Computed values

[MACE-MPA-0 (machine-learned potential)] Zr2SiP3 in P-4m2: K0 = 147 GPa
[PET-OMat-S (machine-learned potential)] lithium strontium iodide (Li2SrI4) in C2/m: K0 = 10 GPa
[AFQMC] zinc-blende BeS in F-43m, at 1.5 GPa: K0 = 109 GPa [measured: BeS (F-43m) at ambient pressure: bulk modulus 105 GPa]
[DFT (PBEsol)] Y2SiS in R-3m: K0 = 79 GPa
[PET-OMat-S (machine-learned potential)] Nb-Ru-Mo compound Nb3Ru2Mo in Amm2: K0 = 210 GPa
[DFT (r2SCAN)] palladium monosilicide in P4/nmm: K0 = 164 GPa
[DFT (PBEsol)] indium gallium aluminum arsenide (InGa3AlAs5) in Imm2: K0 = 67 GPa
[PET-OMAD-S (machine-learned potential)] Tl3InP2Sb2 in C2: K0 = 44 GPa
[SevenNet-l3i5+D3(BJ) (machine-learned potential)] Ga4SnSb2Se in I-42m: K0 = 58 GPa
[PET-OMAD-S+D3(BJ) (machine-learned potential)] rubidium strontium thallium iodide (RbSr2TlI6) in R3: K0 = 17 GPa
[SevenNet-0 (machine-learned potential)] Lu2Mn3NiGe4 in C222: K0 = 111 GPa
[DFT (r2SCAN)] rock-salt SnP in Fm-3m: K0 = 81 GPa